Calculated properties

PBEsol gives Ga3AlO6 (space group Cm) (remark: doubtful) a directionally averaged hole effective mass (harmonic mean) of 3.389 m_e.
PBE+D4 predicts that Al3Ga2InP6 (space group Cm) has a directionally averaged hole effective mass (harmonic mean) of 0.351 m_e.